DFT results

## Mg2CdO3 in I-4m2
DFT-PBE results
enthalpy of formation: -2.08 eV atom⁻¹

## wurtzite AlSb in P63mc
GW (G0W0@PBE) results
calculated band gap: 1.70 eV
measured: AlSb (zincblende, F-43m): band gap 1.62 eV